When Ca1 O2 Ru2 S4 (C2) is calculated with PBEsol, the mean distance from O to its 2 nearest neighbours is 1.980 Å and the mean distance from S to its 2 nearest neighbours is 2.324 Å. We ran HSE06 on K4 O5 Pd2 S1 (Cm) and found that its mean distance from O to its 2 nearest neighbours is 2.102 Å and its mean distance from S to its 2 nearest neighbours is 2.321 Å.